Simulation summary

MoPt₅Cu₄ (space group P4/mmm)
functional: HSE06
mean atomic volume: 13.9 A^3/atom

Ba₂Sr₂Se₃Te (space group I4/mmm), under 2 GPa pressure
functional: B1WC
calculated lowest direct band-gap energy E_dir: 2.569 eV

SrNiSn₂Ge (space group I4mm)
functional: r²SCAN
ΔEf: -0.45 eV per atom

C5H16N2O10P2 (space group P-1), at 2 GPa
functional: HSE06+D3(BJ)
calculated lowest direct band-gap energy E_dir: 5.698 eV

Cd₆Zn₂Se₅Te₃ (space group P3m1), applied [0001]–[1-100] shear of +0.75%
functional: GGA-PBEsol
energy relative to the unstrained structure: 0.055 meV/atom
shear stress component: 0.097 GPa

C10H10I2CdN6O2 (space group P-1)
functional: DD-r2SCANH
calculated E_gap: 4.02 eV

TaNbInGe (space group P-3m1)
functional: HSE06
remark: doubtful: it relaxed to a cell whose proportions differ from the given one's by over 8%; without LO-TO splitting
highest phonon wavenumber at q = 0 (without LO–TO splitting): 310 cm^-1

Ta₆FeSb₂ (space group P-62m)
functional: GGA-PBEsol
bulk modulus B0: 197 GPa

Rb₂MnI₄ (space group I4/mmm)
functional: MACE-MPA-0 (machine-learned potential)
remark: not the ground state
mean atomic volume: 45.0 A^3/atom

Ta₂FeCu (space group P4/mmm)
functional: AM05
ΔEf: 0.02 eV per atom

C₆H₂₃N₃NiO₇Se (space group P-1), in the C₆H₂₃N₃NiO₇S lattice
functional: rVV10
mean nearest-neighbor separation: 1.158 angstrom
average distance from the Se site to its 4 nearest neighbors: 1.687 angstrom

Ta₈Ru (space group I4/mmm), biaxially strained by +1.5% in the (100) plane
functional: PET-OMAD-S (machine-learned potential)
energy relative to the unstrained structure: 5.565 meV/atom
half-trace of the in-plane stress tensor (compression negative): 3.451 GPa

TiMn₄In (space group F-43m)
functional: MS-B86bl
remark: doubtful
ΔEf: 0.08 eV per atom

CsTmO2 (space group R-3m), on the lattice of RbTmO2
functional: HSE06
net magnetic moment μ: 0.50 μB/atom

CsKNa2Hg4P4 (space group I4mm)
functional: LDA
remark: doubtful: it includes the strain energy of another functional's geometry
ΔEf: -0.14 eV per atom

Hg2Cd2STe3 (space group Pmmm)
functional: optB88-vdW
remark: doubtful: it includes the strain energy of another functional's geometry
ΔEf: -0.19 eV per atom

rhombohedral BiAlO3 (space group R3c), -1% biaxial strain in the (11-20) plane
functional: r²SCAN
mean atomic volume: 10.9 A^3/atom

Al5GaAs5Se (space group P1)
functional: GGA-PBEsol
mean atomic volume: 18.3 A^3/atom

Nb₄TiC₃ (space group P6₃/mmc), under 8 GPa pressure
functional: PET-MAD-S 1.6 (machine-learned potential)
mean atomic volume: 12.8 A^3/atom

M-type GdTaO₄ (space group C2/c)
functional: HLE17
largest atomic spin magnetic moment: 6.661 μB

MgSn₂As₂ (space group Cmc2₁)
functional: HSE06
calculated E_gap: 0.00 eV

PuIr3B2 (space group P6/mmm), +2.4% biaxial strain in the (0001) plane
functional: r2SCAN+SOC
net magnetic moment μ: 0.85 μB/atom

Nb₂Sn₃S₂Se₈ (space group P3m1)
functional: LDA
remark: doubtful: it includes the strain energy of another functional's geometry
ΔEf: -0.53 eV per atom

LiVC2O6 (space group R-3)
functional: r²SCAN
modulus of rigidity (Hill average): 47.69 GPa
E_VRH: 119.9 GPa
elastic constant C11: 202.7 GPa
elastic constant C12: 58.93 GPa
elastic constant C13: 32.85 GPa
elastic constant C33: 118.0 GPa